DFT results

crystal  case  functional  remark  ¹¹⁵In quadrupolar coupling constant C_Q [MHz]  EFG tensor asymmetry
melt-quenched amorphous InGaZnO4 (quench rate 270 K/ps)  In atom (bonded to 6 O; 3.69 Å from the defect) at interstitial H (charge -1; as H on metal; nearest metals Ga at 1.6 Å, Zn at 2.5 Å, Zn at 2.8 Å, Ga at 3.1 Å and Ga at 3.2 Å)  r2SCAN  such values missed their lab check, which had only other elements; a learned potential made the glass; usually not the lowest form at this charge; the sign means little, as η is near 1  163  0.90